Simulation summary

With RPBE//rev-vdW-DF2, we obtain for AlH2(N(CH3)2) adsorbed on Al-terminated γ-TiAl(110) (remark: the same calculation in rev-vdW-DF2 missed its lab check on binding energies) a harmonic free energy of adsorption at 10 Pa and 200 °C of -0.09 eV, a harmonic free energy of adsorption at 10 Pa and 300 °C of 0.19 eV and a harmonic free energy of adsorption at 10 Pa and 400 °C of 0.46 eV.
With HSE06 on r2SCAN geometries, we obtain for a Ga atom (bonded to 4 O; 3.34 Å from the defect) at interstitial H (charge -1; as H on metal; nearest metals Zn at 1.6 Å, In at 2.0 Å, Ga at 2.9 Å, Ga at 3.1 Å and In at 3.3 Å) in amorphous InGaZnO4 of low density (5.24 g/cm³) (remark: such values missed their lab check; a learned potential made the glass; usually not the lowest form at this charge) a ⁷¹Ga quadrupole coupling C_Q (eQV_zz/h) of -20.1 MHz.
With LAK on r2SCAN geometries, we obtain for a Ga atom (bonded to 4 O; 3.89 Å from the defect) at an O vacancy (charge +2; the missing O was bonded to 3 Ga; nearest metals Ga at 2.3 Å, Ga at 2.4 Å, Ga at 2.7 Å, Ga at 3.0 Å and Ga at 3.3 Å) in amorphous-phase Ga2O3 (remark: such values missed their lab check; a learned potential made the glass) a ⁷¹Ga quadrupole coupling C_Q (eQV_zz/h) of 10.9 MHz.
With ωB97X-D3(BJ), we obtain for gaseous MgS⁻ (doublet, anion of: magnesium monosulfide) a Hirshfeld charge of the magnesium atom of -0.10 e, a Hirshfeld charge of the sulfur atom of -0.89 e, an integrated spin density on the Mg atom (Hirshfeld partitioning) of 0.82 and an integrated spin density on the S atom (Hirshfeld partitioning) of 0.18.
Calculations on the reaction C2H4* + O* → CH2CH* + OH* on Ru(0001) with optB88-vdW//rev-vdW-DF2 (remark: not checked against measurements) yield a reaction energy for separately adsorbed reactants and products of 0.43 eV.
With RPBE on r2SCAN geometries, we obtain for P replacing Rh at the peak of the γ-surface path for a 1/6[11-2] displacement on (111) in Rh (Fm-3m) (remark: not checked against measurements) a segregation energy at the site closest to the fault plane (negative = bound) of -0.282 eV.
Calculations on a Co substitutional on Al in zinc-blende AlAs (F-43m) with r2SCAN with HSE06 band edges (remark: this method missed its lab check) yield a highest stable charge state of 0.00 e and a lowest thermodynamically stable charge state of -1 e.
Calculations on a pair made of a missing Ga atom and a Ge substitutional on Ga in hexagonal GaN (charge +1, spin 3/2, about C1 symmetry, nucleus: Ga with 4 N at 1.93 to 1.94 Å, 3.89 Å from the atom with the most spin, mean of 3 alike) with DD-PBE0 on HSE06 geometries (remark: the ground state is unsure; the isotropic part lacks core polarization) yield a gallium-69 contact hyperfine constant of -32.8 MHz and an axial hyperfine coupling constant b of ⁶⁹Ga (with A∥ = a + 2b) of -0.42 MHz.
Calculations on a single Rh adatom on a monolayer of Rh adopting the in-plane lattice of Ir(111) with r2SCAN+rVV10 (remark: functionals disagree on its spin; the added element's arrangement is assumed) yield a ΔE_hcp-fcc of -0.050 eV.
Calculations on a Zn atom (neighbours O at 2.00, 2.02 and 2.06 Å; nearest metal Zn at 2.72 Å; 2.1 Å from the defect) at an O vacancy (charge +1; the missing O was bonded to 1 Ga and 3 Zn; nearest metals Zn at 1.8 Å, Zn at 2.1 Å, Zn at 2.3 Å, Ga at 2.7 Å and Zn at 2.9 Å) in In-Ga-Zn oxide (amorphous, 1:3:6 metal atomic ratio) with LAK on r2SCAN geometries (remark: not checked against measurements; a learned potential made the glass; the isotropic part lacks core polarization; this form is never the stable one in HSE06) yield an a_iso(⁶⁷Zn) of 299 MHz, a principal ⁶⁷Zn hyperfine coupling constant of smallest magnitude of 287 MHz, a ⁶⁷Zn hyperfine coupling A_yy (intermediate-magnitude principal value) of 289 MHz and a principal value of A(⁶⁷Zn) with the largest magnitude of 320 MHz.
With rev-vdW-DF2, we obtain for CH3C* + O* → CH2C* + OH* on Mo(111) (remark: not checked against measurements) a reaction energy for separately adsorbed reactants and products of 0.33 eV.
With RPBE on rescaled rev-vdW-DF2 geometries, we obtain for one Sb dopant at a first-layer W lattice site of the W(110) slab (remark: the same calculation in rev-vdW-DF2 missed its lab check on pure metals) an energy change on replacing one tungsten atom with antimony drawn from gaseous SbH3 less 3/2 H2, the removed atom going to solid tungsten of -2.30 eV and a segregation energy relative to the equivalent site 4.4 Å below the surface (negative if this site is favored) of -3.50 eV.
Calculations on the reaction NH2* + EtOH → OEt* + NH3 (EtOH = ethanol) on AlN(0001), with NH2 on three in four of the top Al atoms and NH3 on the rest (1.00 nm² cell) with r2SCAN+rVV10 (remark: an unconfirmed saddle; the polar slab has an unscreened field) yield a partial charge of the reacting Al atom at the transition state from Bader analysis of 2.53 e, a partial charge of the reacting N atom at the transition state from Bader analysis of -1.27 e, a partial charge of the reacting O atom at the transition state from Bader analysis of -1.31 e and a partial charge of the reacting H atom at the transition state from Bader analysis of 0.41 e.
Calculations on Zr-doped polar orthorhombic HfO2 (Pca2₁) with Zr on 50% of cation sites (no applied stress, Hf16Zr16O64 quasirandom supercell (one configuration), homogeneous reversal via polar-spacer layer interchange) with DFT (LDA) (remark: not checked against measurements; another path to the same state is lower) yield a polarization switching barrier of 145.2 meV per formula unit.
With scalar-relativistic PBE0, we obtain for the isolated neutral O–F diatomic system (lowest state identified, atoms colliding head-on, vs. initial relative kinetic energy) (remark: not checked against measurements; the basis may hold a barely bound electron too tightly) a minimum approach distance at an energy of 30 eV of 0.763 Å.
Calculations on the reaction Mo(NtBu)2(NMe2)2 → Mo(NtBu)2(NMe2)* + NMe2* (Mo(NtBu)2(NMe2)2 = bis(tert-butylimido)bis(dimethylamido)molybdenum) at a full inhibitor layer of butylphosphonic acid (bound by BuPO3H2 → PC4H10O3* + ½ H2; 5.6 per nm²) on bare TiN(100) (1.78 nm² cell, gas at 10 Pa) with transition-state theory on optB88-vdW//r2SCAN+rVV10 (remark: not checked against measurements; a surface atom is drawn up, over an unknown barrier; from a constrained structure, not a true saddle; its electronic state is in doubt; the inhibitors move aside, over an unknown barrier; with estimated vibrations) yield an Arrhenius activation energy for reaction from the adsorbed state (250 °C) of 9.31 eV, a log10[k(250 °C)/s⁻¹] for the adsorbed precursor state reacting of -81.1 and a log10 of the reaction probability at 250 °C of -94.0.